Calculated properties

Ru grain boundary on (20-21) with its tightly packed Ru atom replaced by C by PET-MAD (a learned potential) => segregation energy per point defect -0.0246 eV, specific grain-boundary energy 0.807 J/m2, grain boundary excess volume 0.442 Å
Ga-on-Si defect in atomic layer 3 (site 4, next to 4 Si atoms) of the Si/amorphous Co0.50Si0.50 junction, sample 3 by HSE06 with spin–orbit coupling => energy of segregation from the bulk -0.551 eV, change in electron Schottky barrier height 0.600 eV
oxygen on a monolayer of Mg on Zr on Mg(0001) by PET-MAD (a learned potential) => Ead of O at 1/4 ML coverage -5.74 eV, differential adsorption energy of oxygen on going from 1/4 to 1/2 monolayer -6.09 eV, adsorption energy E_ads of the O added between 1/2 and 1 ML -5.74 eV, wavenumber of the perpendicular mode of adsorbed O at 1/4 ML 328 cm^-1
Si0.5Ge0.5/amorphous Ti0.50(Si,Ge)0.50 interface (sample 16) with B in place of Si at site 1 of layer 3 (neighboring atoms: 2 Ge and 2 Si) by a tunnelling model on r²SCAN (unrelaxed) => base-10 logarithm of the contact resistivity in Ω·cm² -9.38